Calculated properties

formula; system; functional; remark; molecular adsorption energy (negative if bound) [eV]
non-crystalline SiO₂ with 4.1 surface OH groups per square nanometer; "tetrakis(dimethylamido)zirconium adsorbed on a full inhibitor layer of bis(dimethylamino)dimethylsilane (bound by SiMe2(NMe2)2 + H* → SiC4H12N* + C2H7N; 2.1 per nm²), surface cell area 1.45 nm²"; optB88-vdW//r2SCAN+rVV10; "not checked against measurements; one patch of a glass that a learned potential made; the slab has a lower form"; -1.00